Simulation summary

ordered CuIn<sub>0.5</sub>Al<sub>0.5</sub>S<sub>2</sub> (I-42m, #121), -3% axial strain in the [001] direction
functional: HISS
cell volume per atom: 19.6 Å³ per atom

Na<sub>2</sub>ZnO<sub>2</sub> (I4/mmm, #139)
functional: DFT-PBEsol
remark: doubtful
harmonic mean of the directional hole effective masses: 1.911 m0

FeNiPt<sub>8</sub> (P2/m, #10)
functional: DFT-r2SCAN
E<sub>f</sub>: -0.12 eV atom⁻¹

TiTa<sub>5</sub>C<sub>3</sub> (R3, #146)
functional: DFT-r2SCAN
density of electronic states g(E) within roughly 0.2 eV on either side of the Fermi level: 0.404 states/eV per atom